## BIBO (BiB₃O₆), Sn at the B position (3-fold site), 1-in-12 replacement
GGA-PBEsol results
total spin moment per cell: 1 Bohr magnetons
largest atomic spin magnetic moment: 0.094 Bohr magnetons